## fluorite-type Al2Cu (Fm-3m), (110) surface, 6.1 Å film
GGA-PBE results
remark: doubtful
average DOS within approximately ±0.2 eV of the Fermi level: 0.413 states/eV per atom

## Al1 Ga2 N3(0 1 0) slab (#71), 4.2 Å thin film
PBE0@PBE results
ionisation energy: 5.67 eV

## Ge3Si7 (Cm), Ga substituting for Si (site 2 of 7), 1 in 21
GGA-PBE results
calculated E_LUMO − E_HOMO: 0.000 eV

## Sc2O2S (P63/mmc), Sn substituting for Sc, 1 in 12
HSE results
calculated maximum gap around the Fermi energy: 1.500 eV
calculated E_LUMO − E_HOMO: 0.000 eV

## bcc In(0 0 1) slab, 5.7 Å thin film
PET-MAD-S 1.6 (machine-learned potential) results
specific surface energy: 0.47 J m-2
experimental value: In (I4/mmm): mean surface energy 0.6 J/m²

## Au1 Cu1 Sn2 (#149)
DFT-LDA results
average DOS within approximately ±0.4 eV of the Fermi level: 0.356 states/eV per atom

## ordered Ga₀.₅Al₀.₅N (#156), neutral aluminum antisite on the gallium site (AlGa) (site 1 of 2), vs. pure elements, 32 atoms/cell
GGA-PBE results
formation energy: -1.91 eV

## orthorhombic MgSiN₂(0 1 0) slab (#33), 12.9 Å thin film
GGA-PBEsol results
E_vac − E_CBM: 2.52 eV

## Ge3 N4 (#220), carbon atom occupying a nitrogen lattice site (CN), 12.5% C doping
DFT-LDA results
remark: doubtful
total spin magnetic moment of the cell: 0.000 μ_B
maximum atom-resolved spin moment: 0.000 μ_B

## Cd3 Cl4 F2 (#139)
PBE+D3 results
hole effective mass (harmonic mean over directions): 0.864 mₑ

## Bi1 Ni2 Sb1 (#187)
GGA-PBEsol results
calculated bandgap: 0.00 eV

## Mo4 S5 Se1 Te2 (#6)
PBE+D3(BJ) results
effective mass of electrons: 0.62 mₑ